First-principles data

At the r2SCAN level, InAlAsSb (Pm) (on the lattice of InGaAsSb) shows an average nearest-neighbour interatomic distance of 2.585 angstrom and an average of the 4 shortest interatomic distances from the Al site of 2.607 angstrom.

At the PBEsol level, an isolated sheet of ZrSSe (on the lattice of TiSSe) shows an average nearest-neighbour interatomic distance of 2.545 angstrom, a thickness t measured between outermost atomic centres of 3.304 angstrom and an average of the 6 shortest interatomic distances from the Zr site of 2.571 angstrom.

At the PBE level, an isolated sheet of TiSSe shows an average nearest-neighbour interatomic distance of 2.468 angstrom, a thickness t measured between outermost atomic centres of 2.961 angstrom, a lattice constant a of 3.476 angstrom and an average of the 6 shortest interatomic distances from the Ti site of 2.497 angstrom.

According to PBEsol, LuAgZnP2 (P3m1) (+2% uniaxial strain along [0001], other dimensions held) has an average nearest-neighbour interatomic distance of 2.533 angstrom, a minimum first-shell coordination distance d_min of Ag of 2.503 angstrom and a first-shell Ag bond distance (max.) of 2.860 angstrom.

According to PBE, Pd2Ag3Cu2Ga (Pmmm) (on the lattice of Ni2Ag3Cu2Ga) has an average nearest-neighbour interatomic distance of 2.627 angstrom and an average of the 12 shortest interatomic distances from the Pd site of 2.722 angstrom.

At the r2SCAN level, TaNbC (P3m1) (+4.5% biaxial strain in the (10-10) plane, other dimensions held) shows an average nearest-neighbour interatomic distance of 2.202 angstrom, a minimum first-shell coordination distance d_min of Nb of 2.215 angstrom and a first-shell Nb bond distance (max.) of 2.270 angstrom.

At the PBEsol level, LuInGa2O6 (R3) (+1.6% biaxial strain in the (0001) plane, other dimensions held) shows an average nearest-neighbour interatomic distance of 2.016 angstrom, a minimum first-shell coordination distance d_min of Lu of 2.156 angstrom and a first-shell Lu bond distance (max.) of 2.283 angstrom.

At the PBEsol level, NiCO3 (R-3c) (+4.5% shear strain between [11-20] and [1-100]) shows an average nearest-neighbour interatomic distance of 1.438 angstrom, a minimum first-shell coordination distance d_min of Ni of 2.010 angstrom and a first-shell Ni bond distance (max.) of 2.082 angstrom.

At the PBEsol level, PbSn4Se5 (I4/mmm) (+2.25% uniaxial strain along [100], other dimensions held) (remark: doubtful: the k-mesh, or the interpolation on it, may be too coarse) shows an average nearest-neighbour interatomic distance of 2.968 angstrom and a minimum first-shell coordination distance d_min of Se of 2.948 angstrom.

At the PBE level, VNbC2 (P4/mmm) (on the lattice of TaNbC2) shows an average nearest-neighbour interatomic distance of 2.238 angstrom and an average of the 6 shortest interatomic distances from the V site of 2.240 angstrom.

According to PBE, V4TiCN4 (P3m1) (on the lattice of W4TiCN4) has an average nearest-neighbour interatomic distance of 2.156 angstrom and an average of the 6 shortest interatomic distances from the V site of 2.172 angstrom.

According to PBE, Ni2TeO6 (P42/mnm) (on the lattice of Cr2TeO6) has an average nearest-neighbour interatomic distance of 1.958 angstrom and an average of the 6 shortest interatomic distances from the Ni site of 1.966 angstrom.

At the PBE+D3(BJ) level, AuBiAsF (P3m1) (on the lattice of AuBiPF) (remark: doubtful: a control may not isolate what it is meant to, or may not be quite as described) shows an average nearest-neighbour interatomic distance of 2.547 angstrom and an average of the 4 shortest interatomic distances from the As site of 2.613 angstrom.

According to r²SCAN+D3(BJ), ZrTiSe4 (P2/m) (+1.5% biaxial strain in the (100) plane, other dimensions held) has an average nearest-neighbour interatomic distance of 2.602 angstrom, a minimum first-shell coordination distance d_min of Ti of 2.585 angstrom and a first-shell Ti bond distance (max.) of 2.589 angstrom.

At the PBE level, NbOS (Cmmm) (on the lattice of NbOSe) shows an average nearest-neighbour interatomic distance of 2.216 angstrom and an average of the 3 shortest interatomic distances from the S site of 2.564 angstrom.

At the PBE level, BaAg2Se2 (I4/mmm) (+2% biaxial strain in the (001) plane, other dimensions held) shows an average nearest-neighbour interatomic distance of 2.955 angstrom, a minimum first-shell coordination distance d_min of Se of 2.813 angstrom and a first-shell Se bond distance (max.) of 2.813 angstrom.

According to PBE, KBa4Sb3O (I4/mcm) (+2% uniaxial strain along [001], other dimensions held) has an average nearest-neighbour interatomic distance of 2.902 angstrom, a minimum first-shell coordination distance d_min of O of 2.581 angstrom and a first-shell O bond distance (max.) of 2.581 angstrom.

According to PBE, Pd3Co5Si8 (Cm) (+3% uniaxial strain along [100], other dimensions held) has an average nearest-neighbour interatomic distance of 2.324 angstrom, a minimum first-shell coordination distance d_min of Si of 2.261 angstrom and a first-shell Si bond distance (max.) of 2.717 angstrom.

At the PBE level, HfZrN (Cmmm) (on the lattice of HfTiN) shows an average nearest-neighbour interatomic distance of 2.129 angstrom and an average of the 3 shortest interatomic distances from the Zr site of 2.115 angstrom.

At the r2SCAN level, SrWO3 (Pm-3m) (on the lattice of BaWO3) shows an average nearest-neighbour interatomic distance of 2.193 angstrom and an average of the 12 shortest interatomic distances from the Sr site of 2.864 angstrom.

At the PBE+D3(BJ) level, YTeCl (P6_3mc) (on the lattice of BiTeCl) shows an average nearest-neighbour interatomic distance of 2.881 angstrom and an average of the 6 shortest interatomic distances from the Y site of 2.908 angstrom.

At the LDA level, tantalum pentoxide (Cmmm) (+4.5% shear strain between [010] and [100]) shows an average nearest-neighbour interatomic distance of 1.921 angstrom, a minimum first-shell coordination distance d_min of O of 1.895 angstrom and a first-shell O bond distance (max.) of 2.174 angstrom.

At the PBEsol level, Li2CdGeO4 (C2/m) (on the lattice of Li2ZnGeO4) shows an average nearest-neighbour interatomic distance of 1.943 angstrom and an average of the 6 shortest interatomic distances from the Cd site of 2.201 angstrom.

According to PBEsol, PbSiGe2 (P3m1) (+1.2% shear strain between [11-20] and [1-100]) has an average nearest-neighbour interatomic distance of 2.490 angstrom, a minimum first-shell coordination distance d_min of Ge of 2.413 angstrom and a first-shell Ge bond distance (max.) of 2.724 angstrom.

At the PBE+D3(BJ) level, LaOBiSe2 (P4/nmm) (on the lattice of LaOBiS2) shows an average nearest-neighbour interatomic distance of 2.551 angstrom and an average distance from the Se site to its first coordination shell of 2.802 angstrom.

At the PBE level, an isolated sheet of HfSTe (+0.5% biaxial strain in its plane) shows an average nearest-neighbour interatomic distance of 2.669 angstrom, a thickness t measured between outermost atomic centres of 3.176 angstrom, a minimum first-shell coordination distance d_min of Te of 2.908 angstrom and a first-shell Te bond distance (max.) of 2.908 angstrom.

According to PBEsol, InCrF4 (P-43m) (on the lattice of InTiF4) has an average nearest-neighbour interatomic distance of 1.956 angstrom and an average of the 4 shortest interatomic distances from the Cr site of 1.832 angstrom.

At the PBEsol level, a sheet of CdBr2 shows an average nearest-neighbour interatomic distance of 2.768 angstrom, a thickness t measured between outermost atomic centres of 3.111 angstrom, a lattice constant a of 3.965 angstrom and an average of the 3 shortest interatomic distances from the Br site of 2.768 angstrom.

According to rVV10, NiCdSb3 (I4mm) (on the lattice of PtCdSb3) has an average nearest-neighbour interatomic distance of 2.748 angstrom and an average of the 10 shortest interatomic distances from the Ni site of 3.017 angstrom.

At the PBEsol level, Mg2ZnCdO4 (P-4m2) (+2% uniaxial strain along [110], other dimensions held) shows an average nearest-neighbour interatomic distance of 2.018 angstrom, a minimum first-shell coordination distance d_min of O of 1.991 angstrom and a first-shell O bond distance (max.) of 2.201 angstrom.

At the PBE level, PdCuSn8 (C222) (+2.4% uniaxial strain along [100], other dimensions held) shows an average nearest-neighbour interatomic distance of 2.829 angstrom, a minimum first-shell coordination distance d_min of Cu of 2.813 angstrom and a first-shell Cu bond distance (max.) of 2.847 angstrom.

According to PBE, NbTa (Cmmm) (on the lattice of NbW) has an average nearest-neighbour interatomic distance of 2.797 angstrom and an average of the 8 shortest interatomic distances from the Ta site of 2.803 angstrom.